First-principles data

[LDA] TiRhAl2 (P-6m2): formation energy = -0.52 eV/atom
[PBEsol] CuZn2Ga (#194): formation energy = -0.02 eV/atom
[HSE06] Ga2Al2P3Sb (Cm): formation energy = -0.48 eV/atom
[PBEsol] LaAg2Au2 (#71): formation energy = -0.40 eV/atom
[PBEsol] La2Se3 (R-3c): formation energy = -1.92 eV/atom; vs experimental value: La2Se3 (cubic, I-43d): formation enthalpy -933 kJ/mol (298 K)
[HSE06] ordered Mg0.5Cd0.5Se (#8): formation energy = -1.09 eV/atom
[HSE06] YLuBiO2 (I4mm): formation energy = -2.81 eV/atom
[HSE06] MgIr2In (#123) (remark: doubtful: it includes the strain energy of another functional's geometry): formation energy = -0.39 eV/atom
[rVV10] Mg2CdZnO4 (#47): formation energy = -2.04 eV/atom
[r2SCAN] YCuTeS (Cm): formation energy = -1.31 eV/atom
[PET-OMAD-S (machine-learned potential)] Cu2TlGaSe4 (#82): formation energy = -0.32 eV/atom
[SG4] Ca2ZnCdSi2 (#12): formation energy = -0.40 eV/atom